Simulation summary

With RPBE//rev-vdW-DF2, we obtain for SiHN(C(CH₃)(NCH₃))(CH₃) at the Ni/Si-terminated NiSi(111) surface (remark: the same calculation in rev-vdW-DF2 missed its lab check; the surface itself rearranges) a formation energy (against CH4(g), NH3(g), SiH4(g) and H2(g)) of 4.74 eV. With r2SCAN+rVV10//rev-vdW-DF2, we obtain for Ti(CH3CH(CH3)O) adsorbed on Si-terminated C49-TiSi2(021) (axes a < c < b) (remark: the same calculation in rev-vdW-DF2 missed its lab check) a formation energy (against Ti(s), CH4(g), H2O(g) and H2(g)) of -0.43 eV.